{"formula": "monoclinic hafnia", "sg": "#14", "case": "fluorine–titanium complex (Fᵢ–Ti_Hf), charge -2, spin 1/2, about C1 symmetry, nucleus: Hf with 7 O at 2.04 to 2.25 Å, 3.47 Å from the atom with the most spin", "xc": "hybrid DFT (HSE06)", "remark": "hardly checked against measurements for such a metal; the isotropic part lacks core polarization", "principal component of A(¹⁷⁷Hf) with the smallest absolute value [MHz]": 4.65, "¹⁷⁷Hf principal hyperfine coupling constant (middle by magnitude) [MHz]": 5.00, "¹⁷⁷Hf A-tensor eigenvalue of largest magnitude [MHz]": 5.15}